Computed values

r2SCAN+rVV10 gives OH adsorbed on bare monoclinic HfO2(-111) (coverage 0.76 per nm², intact) a surface distortion energy of 2.54 eV, a distortion energy of the adsorbate, E_dist,ads of 0.00 eV, an adsorbate-surface interaction energy relative to the deformed fragments of -4.56 eV, a nonlocal dispersion contribution to the adsorption energy of -0.16 eV, a change in zero-point energy upon adsorption of 0.16 eV and a highest harmonic ν̃ of the adsorbate of 3775 cm-1.